Relaxed structures from a DFT study of a free-standing 2.95 nm thick (001) film of NbAs (I41md); 20 atomic layers, unlike faces with the top one Nb-terminated, with 8.3 H atoms/nm² adsorbed in an ordered layer on the top face

They can include metastable forms, forms that only their symmetry keeps from distorting, and reference structures, such as a clean host or a free molecule. Many lattices were held, and may come from another functional.

A film (10 As, 1 H and 10 Nb atoms), relaxed in PBEsol:
21
Lattice="3.4692 0 0 0 3.4692 0 0 0 42.5" pbc="T T F"
As 1.739 3.444 7.744
Nb 0.005 1.709 8.696
As 1.739 1.699 10.652
Nb 0.004 3.433 11.603
As 0.001 1.695 13.554
Nb 1.735 3.429 14.49
As 3.469 3.411 16.442
Nb 1.734 1.674 17.377
As 1.729 3.403 19.332
Nb 3.463 1.667 20.268
As 1.729 1.648 22.222
Nb 3.463 3.381 23.157
As 3.461 1.643 25.11
Nb 1.726 3.376 26.045
As 3.461 3.363 27.997
Nb 1.727 1.629 28.933
As 1.724 3.364 30.883
Nb 3.459 1.629 31.824
As 1.725 1.625 33.779
Nb 3.459 3.359 34.671
H 1.725 3.358 35.79

A film (10 As, 1 H and 10 Nb atoms), relaxed in PBEsol:
21
Lattice="3.4692 0 0 0 3.4692 0 0 0 42.5" pbc="T T F"
As 1.755 0.004 7.772
Nb 0.02 1.738 8.724
As 1.757 1.739 10.681
Nb 0.024 0.004 11.633
As 0.039 1.74 13.584
Nb 1.776 0.005 14.523
As 0.046 0.007 16.479
Nb 1.783 1.741 17.417
As 1.806 0.006 19.373
Nb 0.074 1.741 20.311
As 1.815 1.744 22.268
Nb 0.083 0.009 23.206
As 0.104 1.744 25.162
Nb 1.841 0.009 26.101
As 0.112 0.008 28.055
Nb 1.848 1.744 28.993
As 1.857 0.012 30.942
Nb 0.125 1.748 31.885
As 1.863 1.747 33.841
Nb 0.13 0.012 34.735
H 1.867 0.012 35.856

A film (10 As, 1 H and 10 Nb atoms, net moment 0.5 μB), relaxed in r2SCAN:
21
Lattice="3.4692 0 0 0 3.4692 0 0 0 42.5" pbc="T T F"
As 1.728 0.008 7.458
Nb 3.463 1.742 8.455
As 1.728 1.742 10.435
Nb 3.463 0.008 11.424
As 3.463 1.742 13.398
Nb 1.728 0.008 14.373
As 3.463 0.008 16.35
Nb 1.728 1.742 17.32
As 1.728 0.008 19.298
Nb 3.463 1.742 20.267
As 1.728 1.742 22.246
Nb 3.463 0.008 23.215
As 3.463 1.742 25.193
Nb 1.728 0.008 26.162
As 3.463 0.008 28.138
Nb 1.728 1.742 29.108
As 1.728 0.008 31.08
Nb 3.463 1.742 32.059
As 1.728 1.742 34.03
Nb 3.463 0.008 34.952
H 1.728 0.008 36.097

A film (10 As, 1 H and 10 Nb atoms), relaxed in PBEsol:
21
Lattice="3.4692 0 0 0 3.4692 0 0 0 42.5" pbc="T T F"
As 1.739 0.003 7.708
Nb 0.004 1.738 8.659
As 1.739 1.738 10.615
Nb 0.004 0.003 11.565
As 0.004 1.738 13.516
Nb 1.739 0.003 14.455
As 0.004 0.003 16.41
Nb 1.739 1.738 17.348
As 1.739 0.003 19.303
Nb 0.004 1.738 20.241
As 1.739 1.738 22.196
Nb 0.004 0.003 23.135
As 0.004 1.738 25.089
Nb 1.739 0.003 26.028
As 0.004 0.003 27.982
Nb 1.739 1.738 28.922
As 1.739 0.003 30.869
Nb 0.004 1.738 31.816
As 1.739 1.738 33.754
Nb 0.004 0.003 34.691
H 0.004 1.738 35.722

A film (10 As, 1 H and 10 Nb atoms), relaxed in r2SCAN:
21
Lattice="3.4692 0 0 0 3.4692 0 0 0 42.5" pbc="T T F"
As 1.739 0.003 7.401
Nb 0.004 1.738 8.399
As 1.739 1.738 10.379
Nb 0.004 0.003 11.368
As 0.004 1.738 13.343
Nb 1.739 0.003 14.319
As 0.004 0.003 16.296
Nb 1.739 1.738 17.268
As 1.739 0.003 19.247
Nb 0.004 1.738 20.218
As 1.739 1.738 22.197
Nb 0.004 0.003 23.168
As 0.004 1.738 25.146
Nb 1.739 0.003 26.118
As 0.004 0.003 28.095
Nb 1.739 1.738 29.068
As 1.739 0.003 31.038
Nb 0.004 1.738 32.017
As 1.739 1.738 33.982
Nb 0.004 0.003 34.946
H 0.004 1.738 36.011

A film (10 As, 1 H and 10 Nb atoms, net moment 0.8 μB), relaxed in r2SCAN:
21
Lattice="3.4692 0 0 0 3.4692 0 0 0 42.5" pbc="T T F"
As 1.739 0.003 7.401
Nb 0.004 1.738 8.399
As 1.739 1.738 10.379
Nb 0.004 0.003 11.368
As 0.004 1.738 13.343
Nb 1.739 0.003 14.319
As 0.004 0.003 16.296
Nb 1.739 1.738 17.269
As 1.739 0.003 19.247
Nb 0.004 1.738 20.218
As 1.739 1.738 22.197
Nb 0.004 0.003 23.168
As 0.004 1.738 25.146
Nb 1.739 0.003 26.117
As 0.004 0.003 28.095
Nb 1.739 1.738 29.066
As 1.739 0.003 31.039
Nb 0.004 1.738 32.022
As 1.739 1.738 33.987
Nb 0.004 0.003 34.938
H 0.004 1.738 36.01
